Calculated properties

According to rev-vdW-DF2, the dissociation of adsorbed Si2Cl6 into adsorbed SiCl2SiCl3 and Cl on Co/Si-terminated CoSi(100) at a preadsorbed Si coverage of 13.7 nm⁻² (supercell area of 1.17 nm²) has a breaking Si-Cl bond distance at the TS of 2.15 Å, a TS imaginary mode frequency with a frozen slab (absolute value) of 59 cm⁻¹, a q_Bader(ads) at the TS of -0.38 e and a ZPVE correction to the forward barrier height of -0.02 eV. At the r2SCAN+rVV10 on rev-vdW-DF2 geometries level, an ordered monolayer of the carboxylic acid C13H10O2 (R-COOH → RCOO* + H*, R = biphenyl-4-yl, H* on a surface anion) on unpassivated (110) face of rutile-structured TiO2 (2.61 molecules per square nanometre, with 1 in the computational cell) (remark: not checked against measurements; sensitive to the slab's thickness) shows a ΔE_rxn per molecule (vs uncoated surface + gas, negative if favourable) of -2.47 eV. According to PBEsol on HSE06 geometries, the O(N)–Zn(Al) complex in wurtzite AlN in P63mc, #186 (charge +1, spin 1/2, about Cs symmetry, nucleus: Zn with 3 N at 1.92 to 2.13 Å and 1 O at 2.15 Å, part of the defect, 2.13 Å from the atom with the most spin) has a CQ(⁶⁷Zn) of -38.1 MHz and a spin-up minus spin-down electron count in the atom's Voronoi cell of 0.060 electrons. At the LC-ωPBE-D3(BJ)/SMD//B3LYP-D4 level, Si-O scission of Si(CF3)(OH)2-OSiH3 by H2O aided by H3PO4 in water, modelling a low-k film or a silane-derived monolayer (associative pathway, 3 additional explicit waters, etchant concentration 1 mol/L) (remark: this method missed its lab check; the change with temperature is unreliable) shows a lg(k/s⁻¹) per bond from Eyring theory at 80 °C and c(etchant) = 1 mol/L of 3.0 and a lg(k/s⁻¹) per bond from Eyring theory at 160 °C and c(etchant) = 1 mol/L of 2.5. According to r²SCAN, the 14 O atoms (those within 4 Å of the defect) at an O vacancy (charge +2; the missing O was bonded to 1 In and 1 Ga; nearest metals In at 2.3 Å, Zn at 2.9 Å, Ga at 3.1 Å, In at 3.2 Å and In at 3.3 Å) in amorphous phase of InGaZnO4 (3 K/ps quench) (remark: not checked against measurements; a learned potential made the glass; includes a lasting rearrangement of the glass; without the cell's charged background, about 0.2 eV higher per unit of positive charge) has a mean O 1s binding energy shift in the initial-state approximation, relative to the same atoms without the defect of 0.19 eV. At the PBEsol level, fcc Ir Σ5 (001) twist grain boundary containing W (one solute per 0.74 nm² of boundary area) (remark: the same calculation in r2SCAN missed its lab check) shows a solute binding energy at the most stable site relative to a substitutional site in bulk Ir, negative if bound of -0.21 eV. At the HSE06 on r2SCAN+rVV10 geometries level, Sc- and V-codoped o-HfO2 (Pca2₁), Sc at 3.12% and V at 3.12% of the cation sublattice (0 GPa, one Hf30ScVO64 quasirandom supercell, lowest of the unconstrained ferroelectric switching paths found, 32 formula units) (remark: not checked against measurements) shows a ferroelectric switching energy barrier of 43.4 meV per formula unit. At the r2SCAN ΔSCF on r2SCAN+rVV10 geometries level, a C atom (bonded to 3 H and Si) of intact adsorbed SiMeCl3 on Ru(0001), with a quarter layer of O in hcp hollows (2×2) (coverage 0.99 per nm²) (remark: not checked against measurements; at best metastable, as a reacted form is lower) shows a core-level C 1s binding-energy shift (relative to C bonded to 3 H and Si in gaseous SiMeCl3, after adding the adsorbate-free surface's work function) of -0.93 eV, an initial-state part of the C 1s shift (relative to C bonded to 3 H and Si in gaseous SiMeCl3, after adding the adsorbate-free surface's work function) of 0.60 eV and a final-state (screening) part of the C 1s shift (relative to C bonded to 3 H and Si in gaseous SiMeCl3, after adding the adsorbate-free surface's work function) of -1.53 eV. At the harmonic transition-state theory on optB88-vdW//rev-vdW-DF2 level, the reaction Mo(cyclo[CCHCHCHCH])CpCl2* → MoCpCl2* + cyclo[CCHCHCHCH]* on Mo(110) (remark: the same calculation in rev-vdW-DF2 missed its lab check on barriers; an adsorbate's ring lies on the surface, and has nearly left its metal) shows a log10(kf/s⁻¹) at 200 °C of 2.0, a log10(kf/s⁻¹) at 300 °C of 3.9 and a log10(kf/s⁻¹) at 400 °C of 5.2. According to HSE06, the Mg(Al)–Y(Al) complex in α-Al2O3 (charge +1, spin 1, about C1 symmetry, nucleus: Y with 8 O at 2.07 to 3.04 Å, part of the defect, 3.11 Å from the atom with the most spin) (remark: the isotropic part lacks core polarization) has a ⁸⁹Y Fermi contact coupling a_iso of -8.46 MHz and an anisotropic ⁸⁹Y hyperfine parameter b (A∥ = a + 2b) of -2.29 MHz. According to LAK on r2SCAN geometries, a Ga atom (bonded to 5 O; 3.35 Å from the defect) at interstitial H (charge -1; as a hydroxyl; nearest metals Ga at 2.4 Å, Zn at 2.4 Å, Zn at 2.5 Å, Ga at 3.0 Å and Ga at 3.4 Å) in a-Ga-Zn-O (cation ratio Ga:Zn = 2:1) (remark: such values missed their lab check; a learned potential made the glass; metals trap two of the electrons; includes a lasting rearrangement of the glass; the sign means little, as η is near 1) has a ⁷¹Ga quadrupole coupling constant (C_Q) of 20.4 MHz. At the r²SCAN level, Be(i) in ZrB2 in P6/mmm, #191 (remark: not checked against measurements; may not be converged with the cell's size; it pushes an atom of B off its site) shows an E_sol(Be) vs. bulk Be of 5.78 eV. At the rev-vdW-DF2 level, the band of the bend of NH bonded to Hf and N (the lower in wavenumber of 2 such; one mode per cell) at the reacting site after the step O-HfCl3* + Me2NNH2 → O-HfCl2(NHNMe2)* + HCl (earlier: HfCl4 binds at O-H and loses Cl as HCl) on α-cristobalite SiO2(101) with 4.9 single silanols per nm² (1.6 nm² cell) (remark: such values missed their lab check in r2SCAN+rVV10; the product may have lower forms; less sure, as it couples to atoms that were held) shows a vibrational frequency in the harmonic approximation of 345 cm⁻¹. At the TASK level, N on O's site near the interface of amorphous HfO2 on amorphous In3GaZn2O8 (0.5 Å into the amorphous HfO2 from interface 1, at a site bonded to 2 Hf + 1 In + 1 Zn) (remark: one site in one model; a metastable level in HSE06; includes a wider rearrangement of the stack; the same calculation in HSE06 missed its lab check) shows an ε(+1/0) − E_VBM, a-In3GaZn2O8 of 0.39 eV. According to harmonic transition-state theory on RPBE//rev-vdW-DF2, the reaction cyclo[CCHCHCHCH]* → cyclo[CCCHCHCH]* + H* on Al/Cu-terminated θ-CuAl2(101) has a log10(kf/s⁻¹) at 200 °C of 0.1, a log10(kf/s⁻¹) at 300 °C of 2.4, a log10(kf/s⁻¹) at 400 °C of 4.0 and a common logarithm of the rate constant of the back reaction in s⁻¹ per site, at 300 °C and unit coverages of 4.6. According to HSE06 on r2SCAN geometries, a Zn atom (bonded to 4 O; 3.84 Å from the defect) (the lower in coupling of 2 such) at an O vacancy (charge 0; the missing O was bonded to 4 Zn; nearest metals Zn at 1.5 Å, Zn at 1.6 Å, Zn at 1.9 Å, Zn at 2.2 Å and Zn at 3.1 Å) in amorphous Ga-Zn oxide (Ga:Zn = 1:2) (remark: such values missed their lab check; a learned potential made the glass) has a C_Q(⁶⁷Zn) of 24.6 MHz.